Within r2SCAN, ZrHf₂Ru₃ (P4/mmm) (on the lattice of ZrTi2Ru3) is found to have an average nearest-neighbor distance of 2.710 Å and a mean distance between the hafnium site and the 8 closest atoms of 2.709 Å.

Sc3GaO (P63/mmc) was studied in HSE06, where its calculated bandgap energy equals 0.00 eV.